Calculated properties

isolated Ca⁰–Ir⁰ atom pair, lowest electronic state found, relative to the separated-atom limit by scalar-relativistic MP2 (remark: not checked against measurements; lacks spin-orbit coupling, which matters here) -> energy relative to the separated atoms at R = 2 Å -1.953 eV
isolated Li⁰–Ge⁰ atom pair, lowest electronic state found, relative to the separated-atom limit by scalar-relativistic LDA (remark: not checked against measurements) -> energy relative to the separated atoms at R = 0.07 Å 11629.8 eV, energy relative to the separated atoms at R = 0.1 Å 6804.9 eV, energy relative to the separated atoms at R = 0.125 Å 4739.6 eV, energy relative to the separated atoms at R = 0.15 Å 3445.5 eV, energy relative to the separated atoms at R = 0.2 Å 1964.7 eV, energy relative to the separated atoms at R = 0.25 Å 1208.2 eV
an isolated pair of neutral Sc and W atoms, lowest electronic state found, relative to the separate atoms by scalar-relativistic ωB97M-V (remark: not checked against measurements; lacks spin-orbit coupling, which matters here) -> energy relative to the separated atoms at R = 1.6 Å 5.052 eV, energy relative to the separated atoms at R = 1.8 Å 0.422 eV, energy relative to the separated atoms at R = 2 Å -0.826 eV
isolated Fe⁰–La⁰ atom pair, lowest electronic state found, relative to the separated-atom limit by scalar-relativistic MP2 (remark: not checked against measurements; far from CCSD(T), as second order isn't enough) -> energy relative to the separated atoms at R = 1.3 Å 23.72 eV, energy relative to the separated atoms at R = 1.4 Å 10.62 eV